Computed values

Within Stillinger-Weber (force field), Zn5S4Se (R3m) (remark: without LO-TO splitting) is found to have a top zone-centre optical mode of 467 cm-1.
Within PBE+D3(BJ), Al$_4$TeSe$_2$S (R3m, rhombohedral) (remark: without LO-TO splitting) is found to have a top zone-centre optical mode of 460 cm-1.